Calculations on LaNi4Rh (space group Cmmm) with r2SCAN yield a formation energy of -0.29 eV/atom. Calculations on Ag2ZnSnTe4 (space group I-42m) with r2SCAN yield a formation energy of -0.26 eV/atom. With r2SCAN+rVV10, we obtain for Li5H4 (space group P-3m1) a formation energy of -0.40 eV/atom. Calculations on ordered Sb2Te1.5S1.5 (space group R3m) with r2SCAN+D4 yield a formation energy of -0.19 eV/atom. Calculations on Bi3SbTe6 (space group R3m) with r2SCAN+rVV10 yield a formation energy of -0.23 eV/atom. With r2SCAN+rVV10, we obtain for Cs2PtS2 (space group Immm) a formation energy of -1.12 eV/atom. With HSE06, we obtain for Hg2ZnSe3 (space group Cc) a formation energy of -0.50 eV/atom. Calculations on LaNi4Pt (space group Cmmm) with r2SCAN yield a formation energy of -0.45 eV/atom. Calculations on Ba3ZnO4 (space group Pnma) with r2SCAN yield a formation energy of -2.42 eV/atom. With r2SCAN+rVV10, we obtain for Hf5Te4 (space group I4/m) a formation energy of -0.75 eV/atom. With r2SCAN+U, we obtain for manganese chromate (space group Cmcm) a formation energy of -1.89 eV/atom. Calculations on InGa2Te3 (space group C2/m) with r2SCAN+rVV10 yield a formation energy of -0.41 eV/atom. With HSE06, we obtain for perovskite magnesium metagermanate (space group Pnma) a formation energy of -2.11 eV/atom. As measured, MgGeO3 (phase not stated) has a formation enthalpy of -1208.3 kJ/mol (298 K). Calculations on Pb3Bi (space group Pm-3m) with r2SCAN+rVV10 yield a formation energy of 0.03 eV/atom. With r2SCAN, we obtain for Ti2GeN (space group P63/mmc) a formation energy of -1.30 eV/atom. With HSE06, we obtain for La2MoO6 (space group I-42m) a formation energy of -2.94 eV/atom. With r2SCAN+rVV10, we obtain for ordered GaSb0.125As0.875 (space group F-43m) a formation energy of -0.39 eV/atom. Calculations on MgAg2In (space group Fm-3m) with r2SCAN yield a formation energy of -0.16 eV/atom. Calculations on La2Ni5B4 (space group C2/m) with r2SCAN yield a formation energy of -0.48 eV/atom. Calculations on Pr3NiSn7 (space group Amm2) with r2SCAN yield a formation energy of -0.62 eV/atom. Calculations on Th4ZnGa3 (space group Amm2) with r2SCAN yield a formation energy of -0.51 eV/atom. With r2SCAN, we obtain for La4CoNi (space group P2_1/m) a formation energy of -0.08 eV/atom. With optB88-vdW, we obtain for Cu2SiSe3 (space group Cc) a formation energy of -0.28 eV/atom. With PBEsol, we obtain for CoIn (space group P4/nmm) a formation energy of 0.13 eV/atom. Calculations on Ti3Bi2 (space group P4/nmm) with r2SCAN yield a formation energy of -0.06 eV/atom. Calculations on chromium uranate (space group Pbcn) with r2SCAN+U yield a formation energy of -3.05 eV/atom. With HSE06, we obtain for ordered GaSb0.5P0.5 (space group P-4m2) a formation energy of -0.31 eV/atom. Calculations on Ho3Pt4 (space group R-3) with r2SCAN yield a formation energy of -1.37 eV/atom. With r2SCANh, we obtain for nickel tellurite (space group Pnma) a formation energy of -1.20 eV/atom. Calculations on ordered Ba0.5Ca0.5Te2 (space group P4/nbm) with r2SCAN yield a formation energy of -1.32 eV/atom. Calculations on BiNbO4 (space group Pbcn) with r2SCAN+rVV10 yield a formation energy of -2.33 eV/atom. Calculations on ordered Mg0.5Cd0.5O (space group R-3m) with HSE06 yield a formation energy of -1.86 eV/atom.